First-principles data

r²SCAN+rVV10 run on BaSrCd2Cr4O16 in P-4m2 (remark: doubtful: the cell and its end members may not have kept one structure) finished: mixing energy relative to SrCdCr2O8 and BaCdCr2O8 in the I-4m2 structure = 3.790 meV/atom